At the optB86b-vdW level, the (110) surface of WGeSi in I4mm (13.9 Å film) shows a density of states within about 0.2 eV of the Fermi level of 0.579 states/eV per atom.
According to DFT (r2SCAN), the (10-10) surface of ZrN in P63/mmc (11.0 Å film) has a density of states within about 0.2 eV of the Fermi level of 0.378 states/eV per atom.
According to DFT (LDA), HfSnSe2Te2 in Pm has a density of states within about 0.2 eV of the Fermi level of 0.296 states/eV per atom.
At the DFT (PBE) level, Ni5Li4Ga(110) in P4/m (13.2 Å thick film) shows a density of states within about 0.2 eV of the Fermi level of 0.638 states/eV per atom.
At the DFT (PBE) level, NbWSi4(010) in Cmmm (16.1 Å thick film) shows a density of states within about 0.2 eV of the Fermi level of 0.370 states/eV per atom.
At the DFT (PBEsol) level, RhSi(010) in P2_1/c (9.2 Å thick film) shows a density of states within about 0.2 eV of the Fermi level of 0.300 states/eV per atom.
According to DFT (PBEsol), the (001) surface of VW2Si6 in Immm (14.3 Å film) has a density of states within about 0.2 eV of the Fermi level of 0.484 states/eV per atom.
At the DFT (LDA) level, Si3C(110) in Imm2 (16.1 Å thick film) shows a density of states within about 0.2 eV of the Fermi level of 0.163 states/eV per atom.
At the DFT (PBEsol) level, AuCuSn2(10-10) in P-3m1 (11.0 Å thick film) shows a density of states within about 0.2 eV of the Fermi level of 0.437 states/eV per atom.
At the DFT (LDA) level, Ge2P2Te in P-3m1 shows a density of states within about 0.2 eV of the Fermi level of 0.424 states/eV per atom.
At the WC level, TiNbRu4Al2 in R-3m shows a density of states within about 0.2 eV of the Fermi level of 0.543 states/eV per atom.
According to DFT (LDA), a sheet of TiS2 in P-3m1 (2 layers) (remark: doubtful) has a density of states within about 0.2 eV of the Fermi level of 0.169 states/eV per atom.
At the AM05 level, AuCu2Al in Pmmm shows a density of states within about 0.2 eV of the Fermi level of 0.306 states/eV per atom and a mean Fermi velocity of 9.541 10⁵ m/s.
At the DFT (r2SCAN) level, L12 Ni3Pd in Pm-3m shows a density of states within about 0.2 eV of the Fermi level of 1.315 states/eV per atom, a mean Fermi velocity of 2.843 10⁵ m/s, a spin polarisation near the Fermi level of -77.39 % and a largest spin moment on one atom of 0.863 μB.
At the optB88-vdW level, the (0001) surface of Al2Cu in P-3m1 (12.4 Å film) shows a density of states within about 0.2 eV of the Fermi level of 0.416 states/eV per atom.
According to DFT (r2SCAN), HfZr2N3(001) in I4/mmm (20.6 Å thick film) has a density of states within about 0.2 eV of the Fermi level of 0.330 states/eV per atom.
At the DFT (r2SCAN) level, TiNbO4(100) in P-42_1m (7.2 Å thick film) (remark: doubtful) shows a density of states within about 0.2 eV of the Fermi level of 0.237 states/eV per atom.
According to PW91, C40 TaSi2 in P6422 has a density of states within about 0.2 eV of the Fermi level of 0.364 states/eV per atom.
According to DFT (PBEsol), Ti2HfCN2(010) in Imm2 (4.3 Å thick film) (remark: doubtful) has a density of states within about 0.2 eV of the Fermi level of 0.460 states/eV per atom.
According to AM05, quaternary Heusler VFeCoAl has a density of states within about 0.2 eV of the Fermi level of 0.878 states/eV per atom, a mean Fermi velocity of 1.639 10⁵ m/s, a spin polarisation near the Fermi level of 66.69 % and a largest spin moment on one atom of 0.521 μB.
At the DFT (r2SCAN) level, HfZrCO(11-20) in R3m (4.9 Å thick film) shows a density of states within about 0.2 eV of the Fermi level of 0.538 states/eV per atom.
At the DFT (PBEsol) level, a (001)-oriented film of MoPt2 (ca. 12 Å thick, outermost platinum exchanged for nickel) shows a density of states within about 0.2 eV of the Fermi level of 1.045 states/eV per atom.
According to DFT (PBE), γ-MoC(11-20) in P-6m2 (7.2 Å thick film) has a density of states within about 0.2 eV of the Fermi level of 0.447 states/eV per atom.
According to DFT (PBE), WZrSi2(010) in Pmc2_1 (15.0 Å thick film) has a density of states within about 0.2 eV of the Fermi level of 0.680 states/eV per atom.
At the optB88-vdW level, an atomically thin sheet of 1T-CrTe2 (1L) shows a density of states within about 0.2 eV of the Fermi level of 0.578 states/eV per atom, a spin polarisation near the Fermi level of 64.63 % and a largest spin moment on one atom of 2.880 μB.
At the DFT (PBE) level, Ti2SiGe(010) in C2/m (3.7 Å thick film) shows a density of states within about 0.2 eV of the Fermi level of 1.580 states/eV per atom.
According to DFT (LDA), 2H-Ag(0001) (11.8 Å thick film) has a density of states within about 0.2 eV of the Fermi level of 0.292 states/eV per atom.
According to optB86b-vdW, VNiSi in F-43m has a density of states within about 0.2 eV of the Fermi level of 1.331 states/eV per atom, a mean Fermi velocity of 1.425 10⁵ m/s, a spin polarisation near the Fermi level of 77.92 % and a largest spin moment on one atom of 0.744 μB.
At the DFT (PBEsol) level, MoMn(010) in Cmmm (6.4 Å thick film) (remark: doubtful) shows a density of states within about 0.2 eV of the Fermi level of 1.262 states/eV per atom, a spin polarisation near the Fermi level of 17.10 % and a largest spin moment on one atom of 2.017 μB.
At the BLYP level, CuO(101) in P4_2/mmc (10.1 Å thick film) shows a density of states within about 0.2 eV of the Fermi level of 0.603 states/eV per atom.
According to DFT (LDA), rock salt TiN(110) (10.4 Å thick film) has a density of states within about 0.2 eV of the Fermi level of 0.440 states/eV per atom.
At the DFT (PBE) level, the (11-20) surface of WCo in P-6m2 (6.7 Å film) shows a density of states within about 0.2 eV of the Fermi level of 1.422 states/eV per atom, a spin polarisation near the Fermi level of -18.00 % and a largest spin moment on one atom of 1.104 μB.